Simulation summary

| Crystal | Space group | Theory | Result |
|---|---|---|---|
| CuMg14VO16 | Pmmm, #47 | r2SCAN+U | 3d-projected electron count per Cu site in the occupied bands 9.6; occupied Cu 3d band center relative to the Fermi level -1.96 eV; 3d-projected electron count per V site in the occupied bands 3.3; occupied V 3d band center relative to the Fermi level -2.50 eV; 2p-projected electron count per O site in the occupied bands 5.5; occupied O 2p band center relative to the Fermi level -5.04 eV |
| FeGaAl | I4mm, #107 | r2SCAN | 3d-projected electron count per Fe site in the occupied bands 7.0; occupied Fe 3d band center relative to the Fermi level -1.71 eV; 4s-projected electron count per Ga site in the occupied bands 1.0; occupied Ga 4s band center relative to the Fermi level -6.84 eV; 4p-projected electron count per Ga site in the occupied bands 2.3; occupied Ga 4p band center relative to the Fermi level -4.12 eV |